First-principles data

1. Al2MgN2F2 [F-43m]: PBE hole effective mass (harmonic mean over directions) 0.751 m0
2. SnMg2S3 [Immm]: PBE hole effective mass (harmonic mean over directions) 0.255 m0
3. MoWS3Se [Cm], ε_biax = +3% in the (100) plane: r²SCAN+rVV10 hole effective mass (harmonic mean over directions) 0.583 m0
4. GeBiSb3Te7 [P3m1]: LDA (remark: doubtful: the gap is so narrow that the bands may be inverted) hole effective mass (harmonic mean over directions) 0.099 m0
5. h-BN [P63/mmc], ε_[1-100] = -1.5%, uniaxial: GFN1-xTB (tight binding) (remark: doubtful) hole effective mass (harmonic mean over directions) 1.239 m0
6. SiGe [P-3m1], -3% uniaxial strain along [0001]: PBEsol (remark: doubtful: the gap is so narrow that the bands may be inverted) hole effective mass (harmonic mean over directions) 0.263 m0
7. LiLaTi2O6 [Pmm2]: r2SCAN (remark: doubtful) hole effective mass (harmonic mean over directions) 1.461 m0
8. GaInAg2O4 [P2/m]: PW91 hole effective mass (harmonic mean over directions) 0.676 m0